DFT-LDA run on Ga3Al (P4/mmm, tetragonal) finished: volume per atom = 17 Å³/atom
DFT (PBE) run on CuBF4 (Cmcm, orthorhombic) (remark: doubtful) finished: volume per atom = 14 Å³/atom
DFT (PBE) run on YTlO3 (R32, rhombohedral) finished: volume per atom = 15 Å³/atom
PW91 run on wurtzite SiGe (P6_3mc, hexagonal), -1.5% axial strain in the [1-100] direction finished: volume per atom = 22 Å³/atom